According to DFT (PBEsol), the (001) face of IrTe2 (iridium ditelluride) (space group C2/m) (film thickness 8.8 Å) has a mean nearest-neighbour distance of 2.575 Å, a film thickness measured between the outermost atomic centers of 7.674 Å and a min. internuclear distance of 2.509 Å. According to DFT (PBEsol), the (11-20) face of HgSe2Zn (space group P3m1) (film thickness 8.3 Å) has a mean nearest-neighbour distance of 2.456 Å, a film thickness measured between the outermost atomic centers of 6.962 Å and a min. internuclear distance of 2.379 Å. According to DFT (PBEsol), the (010) face of beta-platinum(II) iodide (film thickness 17.0 Å) has a mean nearest-neighbour distance of 2.582 Å, a film thickness measured between the outermost atomic centers of 15.01 Å and a min. internuclear distance of 2.526 Å. According to DFT (PBE), the (11-20) face of HgSSeZn (space group R3m) (film thickness 4.1 Å) has a mean nearest-neighbour distance of 2.374 Å, a film thickness measured between the outermost atomic centers of 2.489 Å and a min. internuclear distance of 2.292 Å. At the DFT (PBE) level, the (11-20) face of BrHg2P (space group R3m) (film thickness 4.3 Å) shows a mean nearest-neighbour distance of 2.494 Å, a film thickness measured between the outermost atomic centers of 3.067 Å and a min. internuclear distance of 2.442 Å. According to DFT (PBEsol), the (001) surface of rock-salt SnTe (space group Fm-3m) (12.6 Å film) has a mean nearest-neighbour distance of 2.959 Å, a film thickness measured between the outermost atomic centers of 9.481 Å and a min. internuclear distance of 2.944 Å. At the DFT (PBEsol) level, the (11-20) surface of GaAl2PAs2 (space group P3m1) (4.0 Å film) shows a mean nearest-neighbour distance of 2.351 Å, a film thickness measured between the outermost atomic centers of 2.565 Å and a min. internuclear distance of 2.294 Å. At the DFT (PBE) level, the (100) face of Sr2CuO3 (distrontium cuprate) (space group Immm) (film thickness 7.1 Å) shows a mean nearest-neighbour distance of 2.087 Å, a film thickness measured between the outermost atomic centers of 5.400 Å and a min. internuclear distance of 1.931 Å. At the DFT (PBE) level, the (100) face of HfGeO4 (hafnium germanate) (space group Cmmm) (film thickness 16.5 Å) shows a mean nearest-neighbour distance of 1.932 Å, a film thickness measured between the outermost atomic centers of 15.89 Å and a min. internuclear distance of 1.806 Å. According to DFT (r2SCAN), the (0001) face of C40 niobium disilicide (space group P6_222) (film thickness 8.8 Å) has a mean nearest-neighbour distance of 2.567 Å, a film thickness measured between the outermost atomic centers of 6.598 Å and a min. internuclear distance of 2.547 Å. At the DFT (PBE) level, the (101) face of PtSi4 (space group P4/nbm) (film thickness 3.6 Å) shows a mean nearest-neighbour distance of 2.350 Å, a film thickness measured between the outermost atomic centers of 2.718 Å and a min. internuclear distance of 2.342 Å. At the DFT (PBE) level, the (010) face of N4Ti3Zr (space group C2/m) (film thickness 7.7 Å) shows a mean nearest-neighbour distance of 2.036 Å, a film thickness measured between the outermost atomic centers of 6.138 Å and a min. internuclear distance of 1.949 Å. At the DFT (PBEsol) level, a (11-20)-oriented film of CSTa2 (slab thickness of about 8 Å, indexed in the ordered cell, C atoms nearest the surface replaced with B) shows a mean nearest-neighbour distance of 2.239 Å, a thickness t measured between outermost atomic centres of 6.863 Å and a distance from a substituent to the closest unsubstituted atom of the slab of 2.216 Å. According to DFT (PBEsol), the (11-20) face of As5Ga4In (space group R3m) (film thickness 6.1 Å) has a mean nearest-neighbour distance of 2.461 Å, a film thickness measured between the outermost atomic centers of 4.866 Å and a min. internuclear distance of 2.425 Å. At the rev-vdW-DF2 level, a two-dimensional crystal of GeMgO6Si2 (space group R3) (2-layer slab) shows a mean nearest-neighbour distance of 1.824 Å, a thickness t measured between outermost atomic centres of 9.573 Å and an avg. interlayer spacing of 6.132 Å. According to DFT (PBE), the (11-20) face of CInNbTi (space group P-6m2) (film thickness 7.9 Å) has a mean nearest-neighbour distance of 2.313 Å, a film thickness measured between the outermost atomic centers of 6.552 Å and a min. internuclear distance of 2.037 Å.